Calculated properties

formula & symmetry & method & calculated least direct gap [eV] & measured \\
\hline
titania & C2/m, no. 12 & HSE06 & 4.78 & TiO2 (anatase, I41/amd): smallest direct gap 3.5 eV \\